Calculated properties

Fe6IrPtAl8 (I4/mmm) by PBEsol+DMFT -> long-time d-shell moment in the paramagnet (maximum over sites) 0.659 Bohr magnetons, largest instantaneous d-electron local moment 1.744 Bohr magnetons, mass enhancement m*/m 1.642
(100)-oriented KH2MnPO5 surface (Pmn21, #31), d_slab = 5.7 Å by PBEsol+DMFT (remark: not the ground state) -> long-time d-shell moment in the paramagnet (maximum over sites) 4.847 Bohr magnetons, largest instantaneous d-electron local moment 4.862 Bohr magnetons
Mn2AuC (R-3m, #166) by PBEsol+DMFT -> long-time d-shell moment in the paramagnet (maximum over sites) 2.010 Bohr magnetons, largest instantaneous d-electron local moment 2.660 Bohr magnetons
nickel aluminate (I41/amd, #141), In replacing Al, 1 out of 8 by PBEsol+DMFT -> long-time d-shell moment in the paramagnet (maximum over sites) 1.922 Bohr magnetons, largest instantaneous d-electron local moment 1.944 Bohr magnetons
CrIr3 (Pm-3m) by PBEsol+DMFT -> long-time d-shell moment in the paramagnet (maximum over sites) 1.107 Bohr magnetons, largest instantaneous d-electron local moment 2.309 Bohr magnetons
RbMgMnCl6 (C2, #5) by PBEsol+DMFT -> long-time d-shell moment in the paramagnet (maximum over sites) 4.066 Bohr magnetons, largest instantaneous d-electron local moment 4.150 Bohr magnetons
TaMoFe4 (F-43m, #216), neutral Mo vacancy, 24 atoms/cell by PBEsol+DMFT -> long-time d-shell moment in the paramagnet (maximum over sites) 0.740 Bohr magnetons, largest instantaneous d-electron local moment 1.917 Bohr magnetons
Sr2FePtSn6 (Amm2, #38) by PBEsol+DMFT -> long-time d-shell moment in the paramagnet (maximum over sites) 0.492 Bohr magnetons, largest instantaneous d-electron local moment 1.798 Bohr magnetons, mass enhancement m*/m 1.280
rhombohedral perovskite lanthanum aluminate, vanadium replacing La, 1 out of 8 by PBEsol+DMFT -> long-time d-shell moment in the paramagnet (maximum over sites) 1.983 Bohr magnetons, largest instantaneous d-electron local moment 2.177 Bohr magnetons
CoAu2AgIn (P3m1, #156) by PBEsol+DMFT -> long-time d-shell moment in the paramagnet (maximum over sites) 1.433 Bohr magnetons, largest instantaneous d-electron local moment 1.771 Bohr magnetons, mass enhancement m*/m 4.711
A15 V3Au by PBEsol+DMFT -> long-time d-shell moment in the paramagnet (maximum over sites) 0.538 Bohr magnetons, largest instantaneous d-electron local moment 1.994 Bohr magnetons
LuNi4Cd (F-43m, #216) by PBEsol+DMFT -> long-time d-shell moment in the paramagnet (maximum over sites) 0.119 Bohr magnetons, largest instantaneous d-electron local moment 0.999 Bohr magnetons, mass enhancement m*/m 1.603
(001)-oriented Ir2Rh surface (I4/mmm, #139), d_slab = 11.4 Å by PBEsol+DMFT -> long-time d-shell moment in the paramagnet (maximum over sites) 0.100 Bohr magnetons, largest instantaneous d-electron local moment 1.297 Bohr magnetons, mass enhancement m*/m 1.058
Mn3Ge (I4/mmm, #139), neutral Ge vacancy, 32 atoms/cell by PBEsol+DMFT -> long-time d-shell moment in the paramagnet (maximum over sites) 2.156 Bohr magnetons, largest instantaneous d-electron local moment 2.741 Bohr magnetons
(101)-oriented CsRh2As2 surface (I4/mmm, #139), d_slab = 11.5 Å by PBEsol+DMFT -> long-time d-shell moment in the paramagnet (maximum over sites) 0.141 Bohr magnetons, largest instantaneous d-electron local moment 1.225 Bohr magnetons, mass enhancement m*/m 1.113
PdGaF6 (P-1, #2) by PBEsol+DMFT -> long-time d-shell moment in the paramagnet (maximum over sites) 0.898 Bohr magnetons, largest instantaneous d-electron local moment 1.155 Bohr magnetons
Pt6Ni5Al (C2/m, #12), Ir replacing Pt (next to 1 Al, 7 Ni and 4 Pt), dopant: Ir, 16.7% by PBEsol+DMFT -> long-time d-shell moment in the paramagnet (maximum over sites) 0.342 Bohr magnetons, largest instantaneous d-electron local moment 1.072 Bohr magnetons
ScNi2P2 (I4/mmm, #139) by PBEsol+DMFT -> long-time d-shell moment in the paramagnet (maximum over sites) 0.034 Bohr magnetons, largest instantaneous d-electron local moment 0.953 Bohr magnetons
MnPdP (P31m), neutral P vacancy (9-fold site), 27-atom cell by PBEsol+DMFT -> long-time d-shell moment in the paramagnet (maximum over sites) 3.149 Bohr magnetons, largest instantaneous d-electron local moment 3.380 Bohr magnetons
β-Mn3Al9Si by PBEsol+DMFT -> long-time d-shell moment in the paramagnet (maximum over sites) 0.866 Bohr magnetons, largest instantaneous d-electron local moment 2.069 Bohr magnetons
LaTiNbO6 (C2, #5), F replacing O (site 2 of 6), 1 out of 24 by PBEsol+DMFT -> long-time d-shell moment in the paramagnet (maximum over sites) 0.719 Bohr magnetons, largest instantaneous d-electron local moment 1.328 Bohr magnetons
trirutile zinc tantalate, Mo replacing Zn, 1 out of 4 by PBEsol+DMFT -> long-time d-shell moment in the paramagnet (maximum over sites) 1.888 Bohr magnetons, largest instantaneous d-electron local moment 2.210 Bohr magnetons
NbVGe2Sb2 (P4mm), Sc substituting for Nb, 1 in 4 by PBEsol+DMFT -> long-time d-shell moment in the paramagnet (maximum over sites) 0.243 Bohr magnetons, largest instantaneous d-electron local moment 1.901 Bohr magnetons
Cu2FeAlO4 (P-3m1, #164) by PBEsol+DMFT -> long-time d-shell moment in the paramagnet (maximum over sites) 4.713 Bohr magnetons, largest instantaneous d-electron local moment 4.740 Bohr magnetons